| Compound | Symmetry | System | Theory | Result |
|---|---|---|---|---|
| rhombohedral Hg2MgLi4Ge | R3m, No. 160 | Al_Hg (8-fold site), substituted fraction x = 1/8 | GGA-PBEsol | lattice constant a 4.570 Å; c-axis lattice parameter 22.69 Å; average bond length at the dopant site (8 nearest neighbors) 2.797 Å; change in cell volume per atom -0.276 % |
| monoclinic Ga4PAs2Sb | Pm, No. 6 | - | GGA-PBEsol | mean Ga–neighbor distance (4 nearest neighbors) 2.480 Å |